{"formula": "GaIn₃S₃Se", "sg": "Pm, No. 6", "xc": "HISS+SOC", "remark": "without LO-TO splitting", "top zone-centre optical mode [1/cm]": 369}
{"formula": "ordered Mg₀.₅Zn₁.₅Ni", "sg": "P6/mmm, No. 191", "xc": "HSE06", "remark": "without LO-TO splitting", "top zone-centre optical mode [1/cm]": 312}
{"formula": "LaO2", "sg": "C2/m", "xc": "r²SCAN", "remark": "without LO-TO splitting", "top zone-centre optical mode [1/cm]": 869}
{"formula": "CoGe", "sg": "Pnma", "xc": "PBEsol", "remark": "without LO-TO splitting", "top zone-centre optical mode [1/cm]": 305}